{"compound": "amorphous In-Ga-Zn oxide (In:Ga:Zn = 5:1:3)", "system": "O atom (bonded to 2 In, 1 Ga and 1 Zn; 3.35 Å from the defect) at an O vacancy holding one H (charge -1; as H on metal; the missing O was bonded to 3 In and 1 Zn; nearest metals In at 1.6 Å, In at 2.0 Å, Zn at 2.1 Å, In at 2.7 Å and In at 3.4 Å)", "method": "r2SCAN", "remark": "not checked against measurements; a learned potential made the glass; it may ionize in a larger cell; metals trap two of the electrons, and in HSE06 such forms are almost never as stable as charge +1; without the cell's charged background, about 0.2 eV higher per unit of positive charge; with the core hole its sign may differ", "initial-state chemical shift of the O 1s binding energy from its mean in the defect-free film [eV]": -0.03, "ΔEB(O 1s, initial state) with respect to the same site in the defect-free cell [eV]": 0.02}